DFT (r2SCAN) gives B at an interstitial site (B_i) in cubic gold dialuminide in Fm-3m, no. 225 (most stable, B-for-Au kick-out, B surrounded by 8 Al, host Au relaxed off lattice sites) a minimum B-Al distance of 2.39 Å and a distance from B to the nearest ideal Au lattice site (vacant) of 0.19 Å.